Calculated properties

Formula	Space group	Case	Functional	Remark	Surface energy γ [J m⁻²]
monoclinic FePdSi₂ (001) surface	P2₁	18.7 Å thick	LDA	doubtful: it includes the strain energy of another functional's geometry	2.21
rhombohedral CrZnTe₂ (11-20) surface	R-3m	5.9 Å thick	PBEsol	not the ground state	0.65
monoclinic Ir₄ZnAlB₄ (110) surface	C2/m	5.7 Å thick	PBE	doubtful: it includes the strain energy of another functional's geometry	2.38
tetragonal IrMn (110) surface	P4/mmm	9.2 Å thick	PET-OMat-S (machine-learned potential)	-	2.46
trigonal Ge₄SiC₃ (11-20) surface	P3m1	8.4 Å thick	PBE	-	0.70
orthorhombic ordered InSe₀.₅S₀.₅ (100) surface	Pmn2₁	8.1 Å thick	PBEsol+D3	doubtful: it includes the strain energy of another functional's geometry	0.59
orthorhombic Si₂N₂O (110) surface	Cmc2₁	9.4 Å thick	PBE	-	1.81
monoclinic LiAg₃Cl₄ (100) surface	C2/m	12.8 Å thick	PET-MAD-S 1.6 (machine-learned potential)	-	0.38
WP2	Cmc21	(010) surface, 5.5 Å film	MACE-MPA-0 (machine-learned potential)	-	1.12
rhombohedral AuInTe₂ (11-20) surface	R3m	9.1 Å thick	PBE+D3	doubtful: it includes the strain energy of another functional's geometry	0.30
tetragonal IrCuAl₄ (100) surface	I422	6.1 Å thick	LDA	doubtful: it includes the strain energy of another functional's geometry	1.75
orthorhombic InGaSTe (100) surface	Pmn2₁	4.1 Å thick	LDA	-	0.27
cubic Mn (110) surface	Fm-3m	13.5 Å thick	MEAM (force field)	-	1.52
FeB-type MnB (001) surface	-	8.1 Å thick	PBEsol	-	3.69
orthorhombic WGeSi (010) surface	Cmcm	16.1 Å thick	MACE-MPA-0 (machine-learned potential)	-	1.67
L12 Co₃Al (111) surface	-	4.1 Å thick	EAM (force field)	-	1.63
cubic Na₂PtH₆ (110) surface	Fm-3m	7.7 Å thick	TPSS	doubtful: it includes the strain energy of another functional's geometry	0.24
In2NP	P3m1	(11-20) surface, 3.9 Å film	PW91	-	0.40
NiAs-type SnCu	P63/mmc	(10-10) surface, 14.3 Å film	LDA	-	1.24
tetragonal CdHfAs₂O₈ (100) surface	I-4m2	10.3 Å thick	PBE	doubtful: it includes the strain energy of another functional's geometry	0.38
rhombohedral HfTaSi₂ (11-20) surface	R-3m	7.3 Å thick	PET-OMat-S (machine-learned potential)	-	1.75
Cd3SSeTe	Imm2	(100) surface, 6.6 Å film	PBEsol	doubtful: it includes the strain energy of another functional's geometry	0.34
L12 Ni₃Fe (111) surface	-	8.2 Å thick	revPBE	doubtful: it includes the strain energy of another functional's geometry	1.82
PdNi	Pmmn	(001) surface, 21.6 Å film	SevenNet-0 (machine-learned potential)	-	1.42
monoclinic Zr₆CN₅ (100) surface	C2/m	9.8 Å thick	SevenNet-0 (machine-learned potential)	-	2.03
monoclinic In₂Ga₃As₄Sb (010) surface	Cm	8.4 Å thick	PET-OMat-S (machine-learned potential)	-	0.45
trigonal CaAl₂Si₂ (11-20) surface	P-3m1	6.2 Å thick	PET-MAD-S 1.6 (machine-learned potential)	-	1.06
tetragonal RbMnSb (100) surface	P4/nmm	11.5 Å thick	PBEsol	not the ground state	0.41
TaVC2	P4/mmm	(110) surface, 6.5 Å film	WC	doubtful: it includes the strain energy of another functional's geometry	1.73
rhombohedral ordered MgTe₀.₂₅Se₀.₇₅ (11-20) surface	R3m	6.5 Å thick	PBEsol	doubtful: it includes the strain energy of another functional's geometry	0.52
corundum-type Ga₂O₃ (0001) surface	-	9.0 Å thick	PBE	doubtful: it includes the strain energy of another functional's geometry	0.98
CuPt-ordered In₀.₅Ga₀.₅P (11-20) surface	-	4.0 Å thick	PET-OMat-S (machine-learned potential)	-	0.48